Within optB88-vdW//r²SCAN+rVV10, the reaction O-H* + Hf(NMe2)4 → O-Hf(NMe2)3* + HNMe2 (Hf(NMe2)4 = tetrakis(dimethylamido)hafnium) at a full inhibitor layer of (dimethylamino)dimethyl(3,3,3-trifluoropropyl)silane (bound by SiMe2(C2H4CF3)(NMe2) + H* → SiC5H10F3* + C2H7N; 1.7 per nm²) on a-HfO2 (6.7 OH/nm²) (surface cell area 1.19 nm²) (remark: not checked against measurements; a surface atom is drawn up, over an unknown barrier; one patch of a glass that a learned potential made) is found to have an E(adsorbed products) − E(separated reactants) of -1.02 eV and a ΔE_rxn (separated reactants → separated products) of -0.61 eV.

Within r²SCAN+rVV10, the reaction LaCp3 → C15H14La* + H* (by C-H scission, on the surface's metal atoms; LaCp3 = tris(cyclopentadienyl)lanthanum) at a full inhibitor layer of aniline (bound by aniline → C6H6N* + ½ H2; 4.5 per nm²), less one molecule per cell, on clean TiN(100) surface (surface cell area 1.78 nm²) (remark: not checked against measurements; other bonds change too) is found to have an E(adsorbed products) − E(separated reactants) of 0.00 eV.

Within optB88-vdW//r²SCAN+rVV10, the reaction RuO4 → RuO3* + O* on clean copper (100) surface (surface cell area 1.01 nm²) (remark: not checked against measurements; the path was followed in a higher electronic state) is found to have an E(adsorbed products) − E(separated reactants), with the surface annealed of -3.24 eV.

Within RPBE//r²SCAN+rVV10, the reaction HfCp(NMe2)3 → Hf(C5H5)(NMe2)2* + NMe2* (HfCp(NMe2)3 = (cyclopentadienyl)tris(dimethylamido)hafnium) on (0001) face of ruthenium with atomic oxygen adsorbed in one of every four hcp hollows (2×2 periodicity) (surface cell area 1.01 nm²) (remark: not checked against measurements) is found to have an E(adsorbed products) − E(separated reactants), with the surface annealed of 0.99 eV.

Within HSE06-D3(BJ)//r²SCAN+rVV10, the reaction O-H* + HfCp(NMe2)3 → O-Hf(C5H5)(NMe2)2* + HNMe2 (HfCp(NMe2)3 = (cyclopentadienyl)tris(dimethylamido)hafnium) at a full inhibitor layer of (dimethylamino)dimethyl(octyl)silane (bound by SiMe2(nOct)(NMe2) + H* → SiC10H23* + C2H7N; 2.8 per nm²), less one molecule per cell, on a-SiO2 (4.1 OH/nm²) (surface cell area 1.45 nm²) (remark: not checked against measurements; one patch of a glass that a learned potential made; the reference layer relaxed to a lower form; the slab has a lower form) is found to have an E(adsorbed products) − E(separated reactants) of -0.47 eV.

The reaction RuCp2 → Ru(C5H5)* + C5H5* (RuCp2 = bis(cyclopentadienyl)ruthenium) on O-precovered W(110) (θ = 0.5 ML, threefold hollows, 2×1 structure) (surface cell area 1.13 nm²) was studied in r²SCAN+rVV10 (remark: not checked against measurements), where its E(adsorbed products) − E(separated reactants), with the surface annealed equals -0.60 eV.